Calculated properties

According to r2SCAN, the Zn-doped Σ7 (321)[-111] symmetric tilt grain boundary of fcc Ir (solute coverage of 1.21 nm⁻²) (remark: this method missed its lab check) has a minimum segregation energy over all sites, relative to the most stable bulk Ir site (negative if bound) of -0.14 eV.